DFT results

We ran ωB97M-V//ωB97X-D3(BJ) on the gas-phase dissociative ionization e⁻ + TiMeF → TiF + CH3⁺ + 2 e⁻ (remark: not checked against measurements) and found that its 0 K thermochemical threshold energy is 12.49 eV.
We ran rev-vdW-DF2//r2SCAN+rVV10 on the reaction O-H* + Hf(NEtMe)4 → O-Hf(NEtMe)3* + HNEtMe (Hf(NEtMe)4 = tetrakis(ethylmethylamido)hafnium) at a full inhibitor layer of butanethiol (bound by BuSH + OH* → C4H9S* + H2O; 3.3 per nm²) on non-crystalline HfO2 with 6.7 surface OH groups per square nanometer (simulation cell cross-section 1.19 nm²) (remark: not checked against measurements; a surface atom is drawn up, over an unknown barrier; one patch of a glass that a learned potential made) and found that its final-state energy with products adsorbed, relative to reactants at infinite separation is -0.31 eV.
We ran r2SCAN on an In atom (neighbours O at 2.08, 2.09, 2.15 and 2.32 Å; nearest metal Zn at 3.01 Å; 2.03 Å from the defect) with the most spin in its sphere at an O vacancy (charge +1; the missing O was bonded to 4 In; nearest metals In at 2.0 Å, In at 2.4 Å, In at 2.6 Å, In at 2.6 Å and Zn at 3.3 Å) in In-Ga-Zn oxide (amorphous, 5:1:3 metal atomic ratio) (remark: a learned potential made the glass; it may ionize in a larger cell) and found that its site-projected s spin magnetisation (PAW sphere) is 0.115 electrons, its p contribution to the atom's net spin in its projector augmented-wave (PAW) sphere is 0.072 electrons and its l = 2 spin population in the atom's PAW augmentation sphere is 0.006 electrons.
We ran transition-state theory on HSE06-D3(BJ)//r2SCAN+rVV10 on triethylaluminium adsorbed on a full inhibitor layer of (dimethylamino)trimethylsilane (bound by SiMe3(NMe2) + H* → SiC3H9* + C2H7N; 2.8 per nm²), less one molecule per cell, on amorphous SiO2 with 4.1 OH per nm² (1.45 nm² cell, gas at 10 Pa) (remark: not checked against measurements; one patch of a glass that a learned potential made; the slab has a lower form; with estimated vibrations) and found that its log10(equilibrium coverage) of the molecularly adsorbed species at 250 °C, as a fraction of sites and with reactions neglected is -5.3.